First-principles data

compound & space group & system & method & remark & result \\
\hline
sinoite (Si2ON2) & - & Au interstitial, in the growth that favours it most, with chemical potentials relative to the elements of 0 eV for Au & r2SCAN with HSE06 band edges & a lower state may be missing; an unsure finite-size correction; not checked against measurements & formation energy in the +2 charge state with the Fermi level at the valence band maximum 0.72 eV \\
monolayer HfSe2 on monolayer GaSe in parallel alignment, on sliding from AbbA BcA to AbbA CaB registry & - & sites lettered from the bottom, anions in capitals, strained to a common lattice & HSE06-D3(BJ) on r2SCAN+rVV10 geometries & not checked against measurements & change in the vacuum-to-vacuum electric potential difference, top minus bottom 67.5 mV; out-of-plane 2D switchable polarisation (magnitude of ΔP_z/2) 0.299 pC/m \\
clean ruthenium (0001) surface & - & reaction Ru(tmm)(CO)3 → Ru(tmm)(CO)2* + CO* (Ru(tmm)(CO)3 = tricarbonyl(trimethylenemethane)ruthenium) at a full inhibitor layer of benzenethiol (bound by PhSH → C6H5* + S* + ½ H2; 1.9 per nm²), less one molecule per cell,, 1.57 nm² cell, gas at 10 Pa & transition-state theory on optB88-vdW//r2SCAN+rVV10 & not checked against measurements; from a constrained structure, not a true saddle; the product can fall back, so it assumes a further step that takes 1 s; with estimated vibrations & log₁₀ of the net reaction rate per surface site (s⁻¹) at 150 °C, side reactions ignored 2.8; log₁₀ of the net reaction rate per surface site (s⁻¹) at 250 °C, side reactions ignored 2.3; log₁₀ of the net reaction rate per surface site (s⁻¹) at 350 °C, side reactions ignored 1.9 \\
ordered inverse spinel Zn2SnO4 & P4_122 & Au replacing Zn, on the 4c site with 4 O neighbours at a mean 1.99 Å & G0W0@r2SCAN + r2SCAN relaxation energies & spin-orbit coupling matters here, and is left out; less sure for a partly filled d or f shell; the host's gap may be too narrow; not converged with the cell's size; not checked against measurements & trap level E_t − E_v (0/-) 2.35 eV \\